Computed values

Task: estimate the HSE06 result for Tl2CaP2O6 [R-3m, no. 166].
Answer: theoretical band gap 4.68 eV

Q: What does r2SCAN give for Li2Mg2NiPtSn2 [P-4m2, no. 115]?
A: The Fermi-level density of states g(EF) in the presence of SOC is 0.29 per eV per atom.